| compound | space group | case | theory | remark | ω_max(Γ) [1/cm] |
|---|---|---|---|---|---|
| NbCdZnN3 | Cm | - | SevenNet-0+D3(BJ) (machine-learned potential) | without LO-TO splitting | 766 |
| YLuO4 | Cm | - | MACE-MPA-0 (machine-learned potential) | without LO-TO splitting | 888 |
| SiSn | F-43m | -0.75% biaxial strain in the (111) plane | PET-OMat-S (machine-learned potential) | without LO-TO splitting | 342 |
| In3ZnMg2Sr2Si4 | Cm | - | PET-OMat-S (machine-learned potential) | without LO-TO splitting | 248 |